crystal	space group	theory	atomic volume [Å³/atom]
Ag2Al	Fm-3m	BLYP	21